Our DFT code (r²SCAN) predicts that the Au–BeTe–GaAs(110) heterostructure with 3 atomic planes of BeTe has a Schottky barrier to the conduction band of 1.11 eV.

DFT (r2SCAN) predicts that SrNb2O3(PO4)2 (R-3c) has a magnetization M of 0.00 μB/atom.

DFT (r2SCAN) predicts that a native O interstitial (O_{i}) in Gd4 K6 O9 (#10) has a binding energy E_b of one inserted O atom of 1.10 eV, an effective volume of one added oxygen atom of 5.5 Å³ and a M_tot(host cell + one O atom) − M_tot(host cell) of 0.00 Bohr magnetons.

Quantum ESPRESSO (PBE, equivalent core) gives the +1.5%-strained surface terminated by H3CO–Si–Si(NH)–OH dimers a ΔE_B(N 1s) of -1.23 eV and a right-atom Si 2p core level shift of 0.93 eV.

DFT (r2SCAN) gives YTa6Ru3 (P4/mmm) a magnetization M of 0.00 μB/atom.

DFT (r2SCAN) predicts that As6 Co4 K3 W2 (#119) has a magnetization M of 0.00 μB/atom.

DFT (r2SCAN) gives B4 Mn1 Mo2 (#71) a formation energy of -0.38 eV atom⁻¹.

r²SCAN+rVV10 predicts that Mg2 Zr3 (#164) has a volume of 23.1 Å³ per atom.

r²SCAN+D4 predicts that cubic YHO (#216) has a mass per unit volume of 4.82 g cm⁻³ and an energy relative to competing phases of -29 meV atom⁻¹.

DFT (r2SCAN) gives Y2Co2I (P-6m2) (remark: the magnetic order is undecided) a magnetization M of 0.56 μB/atom.

DFT (r2SCAN) predicts that C2 Co1 Tb1 (#38) (remark: 4f moments left out) has a magnetization M of 0.00 μB/atom.

r²SCAN+rVV10 gives the (20-1) surface of monoclinic SiAs (C2/m) a semi-local DFT electron affinity (EA) of 3.95 eV and a VBM depth below vacuum (semi-local functional) of 4.80 eV.

r²SCAN+rVV10 predicts that LiBC (P63/mmc) has a volume of 7.5 Å³ per atom.

DFT (r2SCAN) gives Al2 Ge2 Ra1 (#164) a mass per unit volume of 5.46 g cm⁻³, an energy relative to competing phases of 41 meV atom⁻¹, an energy of cohesion of 3.68 eV atom⁻¹ and a D(E_F) of 0.07 per eV per atom.

HSE06 defect energies with mass action predicts that niobium-doped MoS2 containing 30 mol% WS2, with a dopant concentration of 10^20.7 cm⁻³, after growth in 10^−4 bar of hydrogen at 1100 °C and anion share 0.75 followed by annealing at 675 °C (remark: hydrogen from H2 or its compound with the anion, whichever gives it the lower chemical potential; an upper limit) has a log10 of the compensating charge density in cm⁻³ of 12.

r²SCAN+rVV10 gives Ag7 Pd2 (#162) a mass per unit volume of 10.93 g cm⁻³, an energy relative to competing phases of 17 meV atom⁻¹, an energy of cohesion of 3.50 eV atom⁻¹ and a D(E_F) of 0.28 per eV per atom.

HSE (25% exact exchange in Si, 33% in Ge) predicts that Ga-doped Ge with a doping level of 10^19.95 cm⁻³ and a growth temperature of 650 °C has an acceptor ionization energy of 0.00983 eV.

DFT (r2SCAN) predicts that Pd5TlAs (P4/mmm) has a formation energy of -0.38 eV atom⁻¹.

DFT (r2SCAN) predicts that the (101) surface of TaSi2 (I4/mmm) has a r2SCAN molecular adsorption energy of H2 of -0.46 eV.

Our DFT code (r²SCAN) predicts that AlAs, doped with 10^19 cm⁻³ Cd, grown at 900 °C with anion share 0.85 has a log10 of the p-type carrier density in 1/cm³ of 18.33, a log₁₀ of the solute saturation concentration in cm⁻³ of 19.67 and a dopant supersaturation of -0.291 eV.

r²SCAN+rVV10 predicts that a (001)-oriented surface of Ba1 O3 Th1 (#62) has a surface energy σ of 1.01 J/m².

DFT (r2SCAN) predicts that Ge3 O8 Si1 (#14) has a magnetization M of 0.00 μB/atom.

DFT (r2SCAN) predicts that As2 Fe1 V1 (#31) has a magnetization M of 0.76 μB/atom.

r²SCAN+rVV10 predicts that La1 Ni1 Si1 (#64) has a magnetization M of 0.00 μB/atom.